DFT results

BaCaAg2TeSF2 [Imm2]
functional: DFT (PBEsol)
remark: doubtful: the cell and its end members may not have kept one structure
energy of mixing from BaCaAg2Te2F2 and BaCaAg2S2F2 in the P4mm structure: 23.66 meV/atom